Simulation summary

With GW (G₀W₀@HSE06), we obtain for NaPt₂Se₃ (R-3m, No. 166) a computed min. direct gap of 1.750 eV.
Calculations on Hf₂GaPb₃ (P-4m2, No. 115) (under 3 GPa pressure) with rSCAN yield a density of states within about 0.2 eV of the Fermi energy of 0.583 states/eV per atom.
With DFT-r2SCAN, we obtain for TaNbW8Mo2 (Cm) a cell volume per atom of 16.1 Å^3/atom.
Calculations on Ti₂WC₂Si (P6₃mc, No. 186) with DFT-HSE06 yield a density of states within about 0.4 eV of the Fermi energy of 0.257 states/eV per atom.